Simulation summary

* Sn3CuAu2 [R-3c]: WC (remark: doubtful: it includes the strain energy of another functional's geometry) formation energy -0.17 eV/atom
* C₁₀H₂₄N₂O₄ [C2/m, No. 12]: MACE-MPA-0+D3(BJ) (machine-learned potential) formation energy -0.56 eV/atom
* Cu₂HgSiSSe₃ [Cm, No. 8]: r²SCAN-L (remark: doubtful: it includes the strain energy of another functional's geometry) formation energy -0.33 eV/atom
* cubic antiperovskite Ba₃SnO: DFT (PBEsol) formation energy -1.45 eV/atom